DFT results

According to r²SCAN molecular dynamics, the recoil ejection of H from the surface of H-terminated Si0.5Ge0.5(100)-(2×1) (one H per dimer atom) (H on top of the slab with 1 H-Ge bond to the surface, kicked 50° off the outward normal along a random unobstructed azimuth, 1.22 nm² lateral cell, 0 K) (remark: not checked against measurements; a weaker kick sends it skimming sideways, and might free it in the end; from the kinematics of one elastic head-on hit from behind, so not a sputtering threshold) has a He ion energy at which the maximum energy transfer equals the threshold recoil energy of 6.13 eV, a Ne ion energy at which the maximum energy transfer equals the threshold recoil energy of 21.7 eV, an Ar ion energy at which the maximum energy transfer equals the threshold recoil energy of 41.0 eV, a Kr ion energy at which the maximum energy transfer equals the threshold recoil energy of 83.9 eV, a Xe ion energy at which the maximum energy transfer equals the threshold recoil energy of 130 eV and a threshold electron energy for knock-on ejection of 1.81 keV.
At the r²SCAN molecular dynamics level, the recoil ejection of Hf from the surface of amorphous HfO2 initially with 6.7 OH per nm², after 3.3 per nm² of the OH were replaced with Cl (0 K, 1.19 nm² cell, Hf kicked outward along the normal, 5 Hf-O and 2 Hf-Cl bonds to the surface, 3.39 Å below the topmost atom) (remark: not checked against measurements; may be off, as the trajectory didn't conserve energy well; may be lower, as a weaker kick's trajectory was cut short; it passes close to another atom; a learned potential made the glass; from the kinematics of one elastic head-on hit from behind, so not a sputtering threshold) shows a He ion energy at which the maximum energy transfer equals the threshold recoil energy of 177 eV, a Ne ion energy at which the maximum energy transfer equals the threshold recoil energy of 41.5 eV, an Ar ion energy at which the maximum energy transfer equals the threshold recoil energy of 25.4 eV, a Kr ion energy at which the maximum energy transfer equals the threshold recoil energy of 17.4 eV, a Xe ion energy at which the maximum energy transfer equals the threshold recoil energy of 15.5 eV and a threshold electron energy for knock-on ejection of 723 keV.
According to r²SCAN molecular dynamics, the recoil ejection of Ge from the surface of fluorinated rutile GeO2(110), with 5.6 terminal F and 5.6 bridging F per nm² (kick along the outward normal to the Ge atom, which has 4 Ge-O and 2 Ge-F bonds to the surface and lies 1.96 Å below the highest atom, 1.07 nm² cell at 0 K) (remark: not checked against measurements; it passes close to another atom; from the kinematics of one elastic head-on hit from behind, so not a sputtering threshold) has a He ion energy at which the maximum energy transfer equals the threshold recoil energy of 84.2 eV, a Ne ion energy at which the maximum energy transfer equals the threshold recoil energy of 24.5 eV, an Ar ion energy at which the maximum energy transfer equals the threshold recoil energy of 18.2 eV, a Kr ion energy at which the maximum energy transfer equals the threshold recoil energy of 16.8 eV, a Xe ion energy at which the maximum energy transfer equals the threshold recoil energy of 18.2 eV and a threshold electron energy for knock-on ejection of 397 keV.
According to r²SCAN molecular dynamics, the recoil ejection of O from the surface of chlorinated rutile TiO2(110), with 2.6 terminal Cl and 2.6 bridging Cl per nm² (O sitting 1.26 Å below the top atom, 2-fold coordinated to substrate Ti, kicked straight out along the normal, lateral cell area 1.15 nm², 0 K) (remark: not checked against measurements; from the kinematics of one elastic head-on hit from behind, so not a sputtering threshold) has a He ion energy at which the maximum energy transfer equals the threshold recoil energy of 12.9 eV, a Ne ion energy at which the maximum energy transfer equals the threshold recoil energy of 8.40 eV, an Ar ion energy at which the maximum energy transfer equals the threshold recoil energy of 10.1 eV, a Kr ion energy at which the maximum energy transfer equals the threshold recoil energy of 15.4 eV, a Xe ion energy at which the maximum energy transfer equals the threshold recoil energy of 21.4 eV and a threshold electron energy for knock-on ejection of 57.2 keV.
At the r²SCAN molecular dynamics level, the recoil ejection of O from the surface of (0001) surface of ruthenium, initially bare, with 11.9 oxygen atoms added per square nanometer (0.76 nm² slab at 0 K, outermost O launched along the outward normal, 3 bonds to substrate Ru) (remark: this method missed its lab check on differences between elements' cohesive energies; from the kinematics of one elastic head-on hit from behind, so not a sputtering threshold) shows a He ion energy at which the maximum energy transfer equals the threshold recoil energy of 8.19 eV, a Ne ion energy at which the maximum energy transfer equals the threshold recoil energy of 5.32 eV, an Ar ion energy at which the maximum energy transfer equals the threshold recoil energy of 6.42 eV, a Kr ion energy at which the maximum energy transfer equals the threshold recoil energy of 9.74 eV, a Xe ion energy at which the maximum energy transfer equals the threshold recoil energy of 13.5 eV and a threshold electron energy for knock-on ejection of 36.9 keV.
According to r²SCAN molecular dynamics, the recoil ejection of N from the surface of bare β-Mo2N(001) (1.44 nm² slab at 0 K, outermost N launched along the outward normal, 5 bonds to substrate Mo) (remark: not checked against measurements; from the kinematics of one elastic head-on hit from behind, so not a sputtering threshold) has a He ion energy at which the maximum energy transfer equals the threshold recoil energy of 12.3 eV, a Ne ion energy at which the maximum energy transfer equals the threshold recoil energy of 8.81 eV, an Ar ion energy at which the maximum energy transfer equals the threshold recoil energy of 11.1 eV, a Kr ion energy at which the maximum energy transfer equals the threshold recoil energy of 17.4 eV, a Xe ion energy at which the maximum energy transfer equals the threshold recoil energy of 24.5 eV and a threshold electron energy for knock-on ejection of 51.8 keV.
According to r²SCAN molecular dynamics, the recoil ejection of Si from the surface of Si(100)-(2×1), with one Br on each dimer atom (kick along the outward normal to the Si atom, which has 4 Si-Si bonds to the surface and lies 3.31 Å below the highest atom, 1.18 nm² cell at 0 K) (remark: this method missed its lab check on differences between elements' cohesive energies; it probably has to squeeze past another atom; a weaker kick sends it skimming sideways, and might free it in the end; from the kinematics of one elastic head-on hit from behind, so not a sputtering threshold) has a He ion energy at which the maximum energy transfer equals the threshold recoil energy of 39.1 eV, a Ne ion energy at which the maximum energy transfer equals the threshold recoil energy of 17.5 eV, an Ar ion energy at which the maximum energy transfer equals the threshold recoil energy of 17.6 eV, a Kr ion energy at which the maximum energy transfer equals the threshold recoil energy of 22.7 eV, a Xe ion energy at which the maximum energy transfer equals the threshold recoil energy of 29.4 eV and a threshold electron energy for knock-on ejection of 185 keV.
At the r²SCAN molecular dynamics level, the recoil ejection of Cl from the surface of initially bare Al(100), then modified (added Cl: 0.8 per nm²) (kick along the outward normal to the Cl atom, which has 2 Cl-Al bonds to the surface and is outermost, 1.27 nm² cell at 0 K) (remark: this method missed its lab check on differences between elements' cohesive energies; the fragment may still share charge with the slab where its flight was stopped; from the kinematics of one elastic head-on hit from behind, so not a sputtering threshold) shows a He ion energy at which the maximum energy transfer equals the threshold recoil energy of 10.6 eV, a Ne ion energy at which the maximum energy transfer equals the threshold recoil energy of 4.19 eV, an Ar ion energy at which the maximum energy transfer equals the threshold recoil energy of 3.89 eV, a Kr ion energy at which the maximum energy transfer equals the threshold recoil energy of 4.64 eV, a Xe ion energy at which the maximum energy transfer equals the threshold recoil energy of 5.79 eV and a threshold electron energy for knock-on ejection of 59.2 keV.